According to r²SCAN, neutral Vac(P) (site 2 of 2) in monoclinic GaAl5N4P2 [Cm] (24-atom supercell, referenced to the pure elements) has an E_f of 2.83 eV.
At the HSE06 level, neutral As(i) in rhombohedral AgNi2AsO6 [R3] (40-atom supercell, referenced to the pure elements) (remark: doubtful: two programs disagree under PBEsol) shows an E_f of -5.22 eV.
According to OFR2, neutral Se(Ag) in rhombohedral AgSn2TeSe3 [R-3m] (28-atom supercell, referenced to the pure elements) (remark: doubtful: it includes the strain energy of another functional's geometry) has an E_f of 0.74 eV.
According to HSE06+D3(BJ), neutral Vac(O) (next to 1 H) in monoclinic Li3HTeO4 [P21/m] (36-atom supercell, referenced to the pure elements) (remark: doubtful: it includes the strain energy of another functional's geometry) has an E_f of 4.22 eV.